Computed values

Mn7Br13 [P3]
functional: r2SCAN+U+rVV10
atomic volume: 27 Å³ per atom